{"compound": "BN", "space_group": "F-43m", "system": "vanadium (V, which isn't a vacancy) on B's site, charge -1, spin 3/2, about C3v symmetry, nucleus: B with 4 N at 1.50 to 1.59 Å, 2.57 Å from the atom with the most spin, mean of 3 alike", "method": "HSE06", "remark": "in a test radical the isotropic part was over 25% off the all-electron value", "principal ¹¹B hyperfine value (smallest in size) [MHz]": 1.61, "principal ¹¹B hyperfine value (middle in size) [MHz]": 1.85, "principal ¹¹B hyperfine value (largest in size) [MHz]": 5.77, "core-polarization part of the isotropic ¹¹B hyperfine coupling [MHz]": -0.35}